| Formula | Symmetry | Case | Theory | Remark | Result |
|---|---|---|---|---|---|
| Ge4SSe3 | - | sheet | WC | - | E_vac − E_CBM 3.43 eV |
| Sc8ZnCuSe2S4 | C2/m | - | GGA-PBEsol | - | E_form -1.45 eV per atom |
| CrW2TiN2 | P4mm | (1 1 0) facet, 6.3-Å-thick slab | GGA-PBEsol | - | work function 4.07 eV |
| InPd3Hf2 | P-3m1 | - | HSE | doubtful: it includes the strain energy of another functional's geometry | E_form -0.82 eV per atom |
| ordered GaSe0.75S0.25 | C2/m | ultrathin sheet, 1-layer slab | r2SCAN+D3(BJ) | - | mean nearest-neighbor separation 2.407 Å; thickness excluding van der Waals radii 4.791 Å; a-axis lattice constant 3.711 Å; unit-cell edge length b 6.422 Å |
| CoRuSc2 | P4/mmm | (1 1 0) facet, 4.4-Å-thick slab | PBEsol+SOC | doubtful: it includes the strain energy of another functional's geometry | γ_surf 1.88 J/m^2 |
| HfO2 | C2/m | (0 1 0) facet, 11.8-Å-thick slab | HSE | - | ionization potential (IP) 7.55 eV |
| AlCu3 | P63/mmc | (0001) facet, 8.4-Å-thick slab | HSE12s | doubtful: it includes the strain energy of another functional's geometry | γ_surf 1.27 J/m^2 |
| Fr2KAlCl6 | Fm-3m | - | r²SCAN | - | a-axis lattice constant 10.70 Å |
| Mo8P5 | Pm | As dopant on a P site (site 3 of 5), substituted fraction x = 1/10 | r²SCAN | - | a-axis lattice constant 6.559 Å; unit-cell edge length b 3.230 Å; c 9.411 Å; ⟨d⟩ from the doped site to its 7 NNs 2.549 Å; ΔV_atom/V_atom 1.038 % |
| HgCd2SSe2 | P3m1 | (11-20) facet, 10.6-Å-thick slab | Stillinger-Weber (force field) | - | γ_surf 0.73 J/m^2 |
| Pt3Ag2 | C2/m | - | r²SCAN | - | DOS near EF (about ±0.4 eV) 0.756 states/eV per atom |